- CrTiTaO6 (space group P-31c): r²SCAN+U VB1–VB2 splitting in the spin channel of the VBM 0.07 eV
- FrTiCl3 (space group C2/m, #12): r²SCAN+U+rVV10 VB1–VB2 splitting in the spin channel of the VBM 0.00 eV
- Li7Fe5O12 (space group C2): r²SCAN+U VB1–VB2 splitting in the spin channel of the VBM 0.02 eV
- NaRuO3 (space group R-3, #148): r2SCAN VB1–VB2 splitting in the spin channel of the VBM 0.04 eV
- manganese(II) fluorosulfate (space group P-3, #147): r²SCAN+U+rVV10 VB1–VB2 splitting in the spin channel of the VBM 0.03 eV
- NiIBr (space group P63mc, #186): r²SCAN+U+rVV10 VB1–VB2 splitting in the spin channel of the VBM 0.00 eV
- La2NiTiO6 (space group R-3, #148): r²SCAN+U VB1–VB2 splitting in the spin channel of the VBM 0.01 eV
- Ac2PaPuN6 (space group P21/c, #14): r2SCAN VB1–VB2 splitting in the spin channel of the VBM 0.04 eV
- EuLu2O4 (space group Pnma, #62): r2SCAN VB1–VB2 splitting in the spin channel of the VBM 0.00 eV
- CsYCo2Br8 (space group C2/m, #12): r²SCAN+U+rVV10 VB1–VB2 splitting in the spin channel of the VBM 0.04 eV
- CuF2 (space group Pbcn): r2SCAN VB1–VB2 splitting in the spin channel of the VBM 0.00 eV
- TlCuPO4 (space group C2/c, #15): r2SCAN VB1–VB2 splitting in the spin channel of the VBM 0.00 eV